Computed values

orthorhombic Nb3Ti2Mo in No. 38
functional: PBEsol
DOS near E_F (about ±0.2 eV): 1.606 states/eV per atom
arithmetic mean of the Voigt and Reuss shear moduli: 29.98 GPa
polycrystalline Young's modulus (Hill): 84.84 GPa
direction-averaged Drude plasma frequency: 5.268 eV
orientationally averaged ρλ figure of merit: 6.163 10⁻¹⁶ Ω m²
ν_VRH: 0.415

rhombohedral Mg3Au3Ge in No. 166
functional: r2SCAN
cell volume per atom: 19.3 A^3/atom